First-principles data

Crystal	Space group	System	Functional	Remark	Result
tetragonal CuBe4O5	P42/mmc, no. 131	(102) slab	r2SCAN+U	-	work function 5.81 eV
rhombohedral Sr2Ca2Ge2S3	R-3m, no. 166	-	r2SCAN+rVV10	-	volume per atom 25.0 Å³ per atom
orthorhombic TaBe	Cmcm, no. 63	-	r²SCAN	-	volume per atom 13.0 Å³ per atom
monoclinic Zn2Be4SeS5	Cm, no. 8	-	r2SCAN+rVV10	-	shear modulus of elasticity 54 GPa; modulus of elasticity in tension 134 GPa
cubic V7Te	Im-3m, no. 229	-	a learned potential, on slabs that it relaxed and DFT didn't	-	Wulff-averaged surface energy from slabs optimized by a machine learning interatomic potential without DFT relaxation 2.34 J m-2; area fraction of the dominant facet family in the Wulff shape (MLIP-relaxed slabs, no DFT relaxation) 49 %; Wulff shape flatness (MLIP-relaxed slabs, no DFT relaxation) 1; equilibrium crystal shape (ECS) elongation from MLFF-relaxed slabs without DFT relaxation 1; Wulff shape sphericity (MLIP-relaxed slabs, no DFT relaxation) 0.97
CsKGe2	P23	-	r²SCAN	-	net magnetic moment μ 0.00 Bohr magnetons per atom
monoclinic TmTi31C32	C2/m, no. 12	-	r²SCAN	-	shear modulus of elasticity 182 GPa; modulus of elasticity in tension 443 GPa
orthorhombic TiMoN2	Pmm2, no. 25	-	OFR2	-	calculated Eg 0.00 eV
cubic ZrMnNi4	F-43m, no. 216	-	r²SCAN	-	shear modulus of elasticity 90 GPa; modulus of elasticity in tension 232 GPa
La3InO6	R3	-	r²SCAN	-	calculated Eg 4.05 eV
monoclinic Pb2PtHfSn2O12	P2/c, no. 13	(110) slab	r²SCAN	-	surface energy 1.21 J m-2
rhombohedral BiMg2GaO6	R3, no. 146	-	HSE	-	calculated minimum direct band gap 3.51 eV; density 6.40 g/cm³; energy above the lowest-energy combination of other phases 34 meV/atom
Sn7Ge3O20	P2/c	-	r²SCAN	-	density 6.87 g/cm³; energy above the lowest-energy combination of other phases 32 meV/atom; cohesive energy of the solid 4.82 eV per atom
orthorhombic BaSc2Te4	Pnma, no. 62	-	r2SCAN+rVV10	-	E_form -1.67 eV per atom
Ni2In2O7	Fd-3m	-	B3LYP	-	calculated Eg 2.65 eV
Ga9Sb2IO20F4	C2/m	-	optB86b-vdW	-	density 5.97 g/cm³; energy above the lowest-energy combination of other phases 9 meV/atom
monoclinic Zr3TiC4	C2/m, no. 12	-	r²SCAN	-	E_form -0.94 eV per atom
Ni3GeV4O16	P2/m	-	r2SCAN+U	the magnetic order is undecided	maximum atomic magnetic moment μ_max 1.69 Bohr magnetons; net magnetization 0.00 T; magnetic energy difference ΔE = E_other − EFM (lowest-energy other order) -1 meV per magnetic atom
orthorhombic scandium(III) oxide	Pbcn, no. 60	-	HSE	-	net magnetic moment μ 0.00 Bohr magnetons per atom
orthorhombic Pd8Au7In3	Cmmm, no. 65	(110) slab	r2SCAN+rVV10	-	surface energy 1.65 J m-2
Li2Ti2Ge2O9	P-3c1	-	r²SCAN	-	E_form -2.47 eV per atom
M-YTaO4	C2/c	-	r²SCAN	-	bulk modulus K 165 GPa
Mg15ZnS16	P-42m	-	r²SCAN	-	density 2.18 g/cm³; energy above the lowest-energy combination of other phases 32 meV/atom; cohesive energy of the solid 3.93 eV per atom
trigonal Al4Mo2O9	P-3c1, no. 165	-	r2SCAN+U	-	density 5.13 g/cm³; energy above the lowest-energy combination of other phases 22 meV/atom
trigonal Pr2O2(CN2)	P-3m1, no. 164	-	r²SCAN	-	E_form -2.23 eV per atom
Mg3CoO4	Pm-3m	-	r2SCAN+U+rVV10	-	E_form -2.60 eV per atom
orthorhombic Cu2IBr3	Imm2, no. 44	-	r²SCAN	-	density 4.40 g/cm³; energy above the lowest-energy combination of other phases 84 meV/atom; cohesive energy of the solid 2.47 eV per atom; Fermi-level density of states 0.80 per eV per atom
hexagonal Sc5Ge3	P63/mcm, no. 193	-	r²SCAN	-	volume per atom 20.1 Å³ per atom
ThPt3	R-3m	-	r²SCAN	-	volume per atom 19.1 Å³ per atom
Hf21TlSn3GeC14Sb10	R3	-	r²SCAN	-	volume per atom 20.9 Å³ per atom
Hf9Si8N16	C2/m	-	r²SCAN	-	volume per atom 12.5 Å³ per atom
monoclinic Ag5Pb3Zn8In(AsO4)12	C2, no. 5	-	r²SCAN	-	volume per atom 13.0 Å³ per atom